First-principles data

LaRuH$_4$ [Ama2] was studied in r2SCAN+rVV10, where its largest principal value of ω$_p$ equals 5.64 eV and its ratio of the highest to the intermediate plasma energy ħω_p equals 6.5.
Within r2SCAN+rVV10, AgBi2 [I4/mcm] is found to have a largest principal value of ω$_p$ of 4.99 eV and a ratio of the highest to the intermediate plasma energy ħω_p of 1.0.
Within r2SCAN+rVV10, YRh3Si2 [P6/mmm] is found to have a largest principal value of ω$_p$ of 7.37 eV and a ratio of the highest to the intermediate plasma energy ħω_p of 2.6.
Within r2SCAN+rVV10, LiZr3SbTe3 [P21/m] is found to have a largest principal value of ω$_p$ of 1.42 eV and a ratio of the highest to the intermediate plasma energy ħω_p of 1.1.
AgTa4S8 [Pm] was studied in r2SCAN+rVV10, where its largest principal value of ω$_p$ equals 3.19 eV and its ratio of the highest to the intermediate plasma energy ħω_p equals 1.6.
Y2PdTe6 [C2/m] was studied in r2SCAN+rVV10, where its largest principal value of ω$_p$ equals 1.93 eV and its ratio of the highest to the intermediate plasma energy ħω_p equals 1.3.
Within r2SCAN+rVV10, BaSr$_2$Ge$_2$N$_2$ [P2$_1$/m] is found to have a largest principal value of ω$_p$ of 3.68 eV and a ratio of the highest to the intermediate plasma energy ħω_p of 5.4.
Within r2SCAN+rVV10, Zr$_5$RuSb$_2$ [I4/mcm] is found to have a largest principal value of ω$_p$ of 2.76 eV and a ratio of the highest to the intermediate plasma energy ħω_p of 1.2.
K$_2$Mo$_3$S$_3$ [P-6m2] was studied in r2SCAN+rVV10, where its largest principal value of ω$_p$ equals 3.95 eV and its ratio of the highest to the intermediate plasma energy ħω_p equals 5.0.
Lu$_4$ReTe$_2$ [P4/mmm] was studied in r2SCAN+rVV10, where its largest principal value of ω$_p$ equals 2.95 eV and its ratio of the highest to the intermediate plasma energy ħω_p equals 1.0.
Zr5FeSn2 [I4/mcm] was studied in r2SCAN+rVV10, where its largest principal value of ω$_p$ equals 3.85 eV and its ratio of the highest to the intermediate plasma energy ħω_p equals 2.4.
BaMo$_2$As$_2$ [P-6m2] was studied in r2SCAN+rVV10, where its largest principal value of ω$_p$ equals 2.53 eV and its ratio of the highest to the intermediate plasma energy ħω_p equals 4.2.
Within r2SCAN+rVV10, BaMo$_3$Te$_3$ [P6$_3$/m] is found to have a largest principal value of ω$_p$ of 3.97 eV and a ratio of the highest to the intermediate plasma energy ħω_p of 5.0.
Th$_3$Tl$_5$ [Cmcm] was studied in r2SCAN+rVV10, where its largest principal value of ω$_p$ equals 2.70 eV and its ratio of the highest to the intermediate plasma energy ħω_p equals 1.0.
CsW4S8 [P-6m2] was studied in r2SCAN+rVV10, where its largest principal value of ω$_p$ equals 2.20 eV and its ratio of the highest to the intermediate plasma energy ħω_p equals 1.0.
Y$_4$CI$_5$ [C2/m] was studied in r2SCAN+rVV10, where its largest principal value of ω$_p$ equals 2.57 eV and its ratio of the highest to the intermediate plasma energy ħω_p equals 2.4.